First-principles data

Formula  Symmetry  System  Functional  Remark  Calculated energy gap [eV]  measured
Sc4Zr  #87  -  HISS  -  0.00  -
ScInAl2N4  C2/m  -1% biaxial strain in the (001) plane  LAK  -  2.60  -
GeSe2 (germanium(IV) selenide)  #122  (110)-plane biaxial strain: -3%  hybrid DFT (HSE06)  -  2.54  unstrained GeSe2 (amorphous): optical gap = 2.24 eV (298 K, approximate)
LiBa4AgC2O10  #121  -  r²SCAN0  -  4.28  -
K2CaGeO4  #82  -  BEEF-vdW  -  3.42  -
Sr4SSe3  #47  lattice fixed to that of Ba4SSe3  hybrid DFT (HSE06)  -  3.18  -
Ge2BiSbTe5  #160  -  DFT (LDA)  -  0.20  -
CaClBr  #11  -  r²SCAN+SOC  -  5.48  -
FeC2N2Se2  #12  -  rVV10  not the ground state  0.00  -
HgAlSe  #187  -  PBE0-1/3  -  1.27  -
NaS (disodium disulfide)  #2  lattice fixed to that of NaSe  TASK  -  2.88  -
CdPbTeO6  P312  on the lattice of CdSnTeO6  hybrid DFT (HSE06)  -  2.61  -
NaTlO  R-3m  -  DD-RSH-CAM  -  2.38  -
Al3NAs2  I-4m2  +1.5% biaxial strain in the (001) plane  revM11  -  5.88  -
Ag2HgSnS2Se2  #5  -  r²SCANh  -  0.63  -
B3PAsSb  #156  at a pressure of 8 GPa  hybrid DFT (HSE06)  -  0.99  -
BaZnGa2Al  I-4m2  -1% uniaxial strain along [001]  hybrid DFT (HSE06)  -  0.00  -
YTi2InC  P4/mmm  on the lattice of ScTi2InC  rev-vdW-DF2  -  0.00  -
BaPdSiGe2  #107  (100)-plane biaxial strain: +1%  r²SCAN+SOC  -  0.00  -
Ba2SrSeO6  #225  -  optB88-vdW  -  1.69  -
Zr2Te  #194  lattice fixed to that of Zr2Se  optPBE-vdW  -  0.00  -
MgPb2Sn2S5  #160  -  hybrid DFT (HSE06)  doubtful  0.37  -
Zr3S4Te2  #164  at a pressure of 6 GPa  vdW-DF-cx  -  0.00  -
Zr2NiSb  #38  -  DFT (PBEsol)  -  0.00  -